Calculated properties

We ran DFT-PBEsol on ScInS2 [R3m] (-2.4% biaxial strain in the (0001) plane) and found that its E_strain is 9.087 meV atom⁻¹ and its average in-plane stress (tensile positive) is -2.856 GPa.